Ag12ZnAl6 [R-3, #148] by r²SCAN (remark: metallic, and in good metals electrons carry most of the heat) → Pugh ratio (K/G) 3.30, longitudinal acoustic velocity 4.31 km s⁻¹, shear sound velocity 2.00 km s⁻¹, mean sound velocity v_m 2.25 km s⁻¹, Debye temp. 264 K, minimum lattice thermal conductivity κ_min 0.72 W/m-K